ferroelectric orthorhombic ZrO2, substitutional Se on the O site, at the 4a Wyckoff position with 3 Zr + 1 O neighbours, average distance 2.23 Å / DFT (r2SCAN) / net atomic charge of Se from Bader analysis, defect charge state +4 0.81 e / net atomic charge of Se from Bader analysis, defect charge state +2 -0.07 e / net atomic charge of Se from Bader analysis, defect charge state 0 -1.00 e
alpha-quartz SiO2 [P3_221], substitutional Se on the O site / DFT (r2SCAN) / net atomic charge of Se from Bader analysis, defect charge state +2 -0.16 e / net atomic charge of Se from Bader analysis, defect charge state +1 -0.69 e / net atomic charge of Se from Bader analysis, defect charge state 0 -1.35 e / net atomic charge of Se from Bader analysis, defect charge state -2 -1.35 e
indium arsenide InAs, substitutional Se on the As site / r2SCAN+rVV10 / net atomic charge of Se from Bader analysis, defect charge state +1 -0.86 e
beta-Si3N4 [P63/m], Se on N's site, on the 2c site with 3 Si neighbours at a mean 1.73 Å / DFT (r2SCAN) / net atomic charge of Se from Bader analysis, defect charge state +2 -1.08 e / net atomic charge of Se from Bader analysis, defect charge state +1 -1.52 e / net atomic charge of Se from Bader analysis, defect charge state -1 -1.38 e
bixbyite Y2O3, substitutional Se on the O site / DFT (r2SCAN) (remark: this charge state isn't settled) / net atomic charge of Se from Bader analysis, defect charge state -1 -1.30 e